Computed values

O vacancy near the amorphous Al₂O₃/amorphous InGa₃Zn₂O₈ interface (6.5 Å into the amorphous InGa3Zn2O8 from interface 2, at a site bonded to 1 Ga + 2 In + 1 Zn) was studied in DFT-HSE06 (remark: one site in one model; shallow levels aren't counted; a nearby site is lower; a lower state of another sort isn't counted; a lower structure may be missing), where its stable charge with the Fermi level at the VBM of amorphous InGa3Zn2O8 equals 2 e and its stable charge with the Fermi level at the CBM of amorphous InGa3Zn2O8 equals 0.00 e.